LaNdH$_6$ (R-3m) by WC (remark: doubtful) -> density of states within about 0.4 eV of the Fermi level 1.135 states/eV per atom, spin polarisation near the Fermi level 97.86 %
Pb$_2$MoWO$_8$ (I-4) by WC -> hole mass (harmonic mean over directions) 1.344 m_e
SiGe (Cm), Sb substituting for Ge (next to 1 Ge and 3 Si), under -1% of biaxial strain in the (10-10) plane ({211} on the underlying cubic axes), 1 in 27 by PET-OMAD-S (machine-learned potential) -> substitution energy 0.82 eV
GaAlN$_2$ (P-4m2) by DFT-LDA -> mean electron effective mass 0.26 electron masses
B2 IrAl (Pm-3m), Ga substituting for Al, 1 in 16 by DFT-LDA (remark: doubtful) -> density of states within about 0.4 eV of the Fermi level 0.272 states/eV per atom
Cd$_6$Zn$_4$S$_6$Te$_3$Se (P1) by PET-OMAD-S (machine-learned potential) -> formation energy -0.57 eV per atom
SnSi7 (R3m), neutral H interstitial, 32-atom cell by DFT (PBEsol) -> largest shift of a host atom 0.350 Å
(100) rutile germania surface (P4$_2$/mnm), 6.6 Å slab by PBE+D3(BJ) -> electron affinity 6.05 eV
MgZnSi$_2$P$_3$N (P1) by SevenNet-l3i5 (machine-learned potential) -> volume 17.6 Å³ per atom
(11-20) CdZnS$_2$ surface (P3m1), 3.9 Å slab by DFT (PBEsol) -> surface energy 0.34 J/m²
(11-20) RbO$_3$Br surface (R3m), 6.1 Å slab by r²SCAN+D3(BJ)-ATM -> surface energy 0.28 J/m²
monoclinic ZrO2 (P21/c), (010) surface, 7.9 Å film by HSE06@PBE -> ionization potential 4.92 eV